DFT results

At the DFT (PBEsol) level, trigonal Rb4GaVF12 (P-3m1) shows a lattice parameter a of 5.913 Å and a cell parameter along the c axis of 10.19 Å.